OFR2 gives Ga7P3AsSb3 (#44) (at the lattice parameters of In7P3AsSb3) (remark: doubtful: the cells may differ in a second way, such as a distortion that only some of them made, so their differences needn't come from the stated change) an electronic density of states near the Fermi level (within about 0.4 eV) of 0.523 states/eV per atom.
DFT (LDA) predicts that Ge5Si3C6 (Cm) (-2% biaxial strain in the (001) plane) has an electronic density of states near the Fermi level (within about 0.4 eV) of 0.099 states/eV per atom.